First-principles data

compound  symmetry  functional  remark  result
In4NP3  P3m1  r²SCAN  -  volume 23.1 Å³ per atom
monoclinic intermetallic MoTa2W3  P2/m, no. 10  LDA (VWN)  -  density of states within about 0.2 eV of the Fermi level 0.476 states/eV per atom
BaAgAuTe2  Cmme  PBEsol  without LO-TO splitting  highest zone-center phonon frequency 196 cm⁻¹
BaAu3  R-3m  SOGGA11  -  density of states within about 0.2 eV of the Fermi level 0.334 states/eV per atom